r2SCAN-D4/SMD//B3LYP-D4 gives Si–O bond cleavage in Si(OH)<sub>2</sub>F-OSi(OH)<sub>3</sub> (SiO<sub>2</sub> cluster model) by HO<sub>2</sub>⁻ in aqueous solution with the anion's O–O bond left intact (with 3 extra explicit water molecules and 1 M etchant, via an associative route) (remark: this method missed its lab check; the change with temperature is unreliable) a base-10 logarithm of the per-bond Eyring rate in s⁻¹ at 80 °C and an etchant concentration of 1 mol L⁻¹ of 4.8.

rev-vdW-DF2 predicts that the Si-terminated TiSi(210) slab with SiBr<sub>2</sub> adsorbed (bulk axes b < c < a) has an adsorption zero-point energy difference, adsorbed minus free state of 0.02 eV, a total net Bader charge summed over the adsorbate atoms of -0.63 e, a ΔΦ<sub>ads</sub> at an area of 0.97 nm² per adsorbate of 0.07 eV and a highest harmonic vibrational frequency of the adsorbate of 329 1/cm.

transition-state theory on optB88-vdW//r2SCAN+rVV10 gives the reaction Mo(MeCp)(CO)2(NO) → Mo(CO)2(NO)* + MeCp* (Mo(MeCp)(CO)2(NO) = dicarbonyl(methylcyclopentadienyl)(nitrosyl)molybdenum) on amorphous TiO2 with 4.1 OH per nm² (1.46 nm² cell, gas at 10 Pa) (remark: r2SCAN+rVV10 missed its lab check on sticking probabilities; a lower path may exist; one patch of a glass that a learned potential made; the saddle may be that of another motion; with estimated vibrations) a log10 of the rate constant from the adsorbed state in s⁻¹ at 250 °C of -4.2.

r2SCAN-D4//ωB97X-D3(BJ) predicts that the loss of I⁻ from NOI on gas-phase electron attachment to leave neutral NO (remark: not checked against measurements) has a thermodynamic threshold energy at 0 K of -2.00 eV.